crystal, system, theory, remark, result
AlN (0001) face with adsorbed fluorine (F/top-layer Al atomic ratio = 0.75), "Si atom (bonded to 4 H) of intact adsorbed SiH4, adsorbate coverage of 1.00 per nm²", r2SCAN ΔSCF on r2SCAN+rVV10 geometries, not checked against measurements; the slab has an unscreened polarization field; a bond of the surface opens, ΔBE(Si 2p3/2) vs. gas-phase SiH4 (reference Si bonded to 4 H) -0.02 eV; initial-state contribution to the silicon 2p3/2 chemical shift from silicon with 4 bonded hydrogen neighbours in SiH4 vapour 1.43 eV; final-state term of ΔBE(Si 2p3/2) vs. gas-phase SiH4 (reference Si bonded to 4 H) -1.45 eV
bare Ta(110), "Si atom (in SiH; bonded to H, and to 4 Ta of the surface) of reacted SiH2Cl2 (split into SiH (on Ta), H (on Ta) and 2 × Cl (on Ta)), coverage 0.81 per nm²", RPBE ΔSCF on r2SCAN+rVV10 geometries, not checked against measurements; other products may be lower, "Si 2p3/2 CLS (reference: Si bonded to 2 H and 2 Cl in SiH2Cl2 gas, adsorbate-free surface WF added) -5.76 eV"
surface-hydroxylated m-ZrO2(-111) (4.5 OH_br/nm²), "Si atom (bonded to 2 H and 2 I, and to 2 O of the surface) of intact adsorbed SiH2I2, adsorbate coverage of 0.75 per nm²", PBEsol ΔSCF on r2SCAN+rVV10 geometries, "not checked against measurements; at best metastable, as a reacted form is lower; a bond of the surface opens", Si 2p3/2 core-level shift relative to Si bonded to 2 H and 2 I in gas-phase SiH2I2 -2.10 eV
hexagonal La2O3 with a bare (0001) surface, "Si atom (in Cl4Si2; bonded to 2 Cl and Si, and to O of the surface; one of 2 alike) of reacted Si2Cl6 (split into Cl4Si2 (on La and O) and 2 × Cl (on La)), adsorbate coverage of 0.83 per nm²", HSE06 ΔSCF on r2SCAN+rVV10 geometries, "not checked against measurements; other products may be lower; a little less sure, as it converged slowly", chemical shift ΔE_b of the silicon 2p3/2 binding energy relative to silicon bonded to 3 chlorine atoms and to silicon in Si2Cl6 vapour -2.44 eV
pristine Al(111), "Si atom (in C3H9Si; bonded to 3 C, and to Al of the surface) of the adsorbed product of the step SiHMe3 → SiMe3* + H*, adsorbate coverage of 0.91 per nm²", PBEsol ΔSCF on r2SCAN+rVV10 geometries, not checked against measurements; the product may have lower forms, "core-level Si 2p3/2 binding-energy shift (relative to Si bonded to H and 3 C in gaseous SiHMe3, after adding the adsorbate-free surface's work function) -2.44 eV"
(111)-oriented TiN with one NH on every N site of the next growth layer, "Si atom (in SiH2; bonded to 2 H, and to 2 N of the surface) of reacted SiH2I2 (split into SiH2 (on N) and 2 × I (with no bond to the surface)), adsorbate coverage of 1.08 per nm²", PBEsol ΔSCF on r2SCAN+rVV10 geometries, not checked against measurements; an idealized termination; other products may be lower, "Si 2p3/2 CLS (reference: Si bonded to 2 H and 2 I in SiH2I2 gas, adsorbate-free surface WF added) -4.64 eV"
α-cristobalite SiO2(101) with 4.9 Q³ silanols/nm², "Si atom (in C4H12NO3Si; bonded to O, N and C, and to O of the surface) of the adsorbed product of the step O-SiMe2(NMe2)* + O3 → O-SiMe(NMe2)(OOOMe)* (earlier: SiMe2(NMe2)2 binds at O-H and loses NMe2 as HNMe2), adsorbate coverage of 0.61 per nm²", PBEsol ΔSCF on r2SCAN+rVV10 geometries, not checked against measurements; the product may have lower forms, XPS chemical shift of Si 2p3/2 relative to silicon bonded to 2 N and 2 C in gaseous BDMADMS 1.32 eV
bare InP (110) substrate, "Si atom (bonded to 2 N and 2 C) of intact adsorbed SiMe2(NMe2)2, adsorbate coverage of 0.68 per nm²", HSE06 ΔSCF on r2SCAN+rVV10 geometries, not checked against measurements, XPS chemical shift of Si 2p3/2 relative to silicon bonded to 2 N and 2 C in gaseous BDMADMS 0.30 eV
"germanium (100) surface (2×1) whose dimers each carry one hydrogen atom and one OH group, with all the groups on the same side of the row", "Si atom (in SiH4, which has no bond to the surface; bonded to 4 H) of reacted Si2H6 (split into H3OSi (with OH from the slab, on Ge) and H4Si (with no bond to the surface)), adsorbate coverage of 0.78 per nm²", PBEsol ΔSCF on r2SCAN+rVV10 geometries, not checked against measurements; other products may be lower, chemical shift ΔE_b of the silicon 2p3/2 binding energy relative to silicon bonded to 3 hydrogen atoms and to silicon in Si2H6 vapour -1.30 eV
fluorine-terminated m-HfO2(001) with a bridging F density of 7.6 nm⁻², "Si atom (bonded to 4 F, and to O of the surface) of intact adsorbed SiF4, adsorbate coverage of 0.95 per nm²", PBEsol ΔSCF on r2SCAN+rVV10 geometries, "not checked against measurements; one of several forms of this termination; the surface is metastable, as it has a lower form; at best metastable, as a reacted form is lower", ΔBE(Si 2p3/2) vs. gas-phase SiF4 (reference Si bonded to 4 F) -2.14 eV
bare MgO (100) substrate, "Si atom (bonded to 2 H and 2 I, and to O of the surface) of intact adsorbed SiH2I2, adsorbate coverage of 0.71 per nm²", PBEsol ΔSCF on r2SCAN+rVV10 geometries, not checked against measurements, Si 2p3/2 core-level shift relative to Si bonded to 2 H and 2 I in gas-phase SiH2I2 -2.02 eV
pristine wurtzite ZnO(10-10), "Si atom (in H4Si2; bonded to 2 H and Si, and to O of the surface; one of 2 alike) of reacted Si2H6 (split into H4Si2 (on O and Zn) and 2 × H (on Zn)), adsorbate coverage of 0.75 per nm²", PBEsol ΔSCF on r2SCAN+rVV10 geometries, not checked against measurements; other products may be lower, chemical shift ΔE_b of the silicon 2p3/2 binding energy relative to silicon bonded to 3 hydrogen atoms and to silicon in Si2H6 vapour -0.26 eV
"Si0.5Ge0.5(100) with Si–OH and Ge–H on every dimer, alternating sides along the dimer row", "Si atom (in SiH3; bonded to 3 H, and to O of the surface) of the adsorbed product of the step O-H* + SiH3(NiPr2) → O-SiH3* + HNiPr2, adsorbate coverage of 0.82 per nm²", HSE06 ΔSCF on r2SCAN+rVV10 geometries, not checked against measurements; one random arrangement of the alloy; the product may have lower forms, Si 2p3/2 binding energy shift relative to Si bonded to 3 H and N in gas-phase SiH3(NiPr2) -0.45 eV
"uncovered, distorted (100) face of TaN in its cubic phase", "Si atom (in ClSi; bonded to Cl, and to 2 N of the surface) of reacted SiCl2 (split into ClSi (on N and Ta) and Cl (on Ta)), adsorbate coverage of 0.65 per nm²", RPBE ΔSCF on r2SCAN+rVV10 geometries, "not checked against measurements; the thin slab distorts; the surface is metastable, as it has a lower form; includes a rearrangement of the slab; the slab is probably too thin, so it may be 0.4 eV off; other products may be lower", work-function-corrected Si 2p3/2 binding energy shift vs. Si with 2 bonded Cl neighbours in SiCl2 vapour (Φ of the adsorbate-free surface added) -5.42 eV
Ru(0001) slab with H adatoms in threefold fcc sites at full monolayer coverage, "Si atom (bonded to H and N, and to 3 Ru of the surface) of intact adsorbed SiH3(NMe2), adsorbate coverage of 0.99 per nm²", PBEsol ΔSCF on r2SCAN+rVV10 geometries, not checked against measurements, "core-level Si 2p3/2 binding-energy shift (relative to Si bonded to 3 H and N in gaseous SiH3(NMe2), after adding the adsorbate-free surface's work function) -1.19 eV"
"Ir(111), with a quarter layer of O in fcc hollows (2×2)", "Si atom (bonded to 2 H and 2 N) of intact adsorbed SiH2(NMe2)2, coverage 0.98 per nm²", r2SCAN ΔSCF on r2SCAN+rVV10 geometries, "not checked against measurements; at best metastable, as a reacted form is lower", "core-level Si 2p3/2 binding-energy shift (relative to Si bonded to 2 H and 2 N in gaseous SiH2(NMe2)2, after adding the adsorbate-free surface's work function) 0.28 eV; initial-state part of the Si 2p3/2 shift (relative to Si bonded to 2 H and 2 N in gaseous SiH2(NMe2)2, after adding the adsorbate-free surface's work function) 2.59 eV; final-state (screening) part of the Si 2p3/2 shift (relative to Si bonded to 2 H and 2 N in gaseous SiH2(NMe2)2, after adding the adsorbate-free surface's work function) -2.31 eV"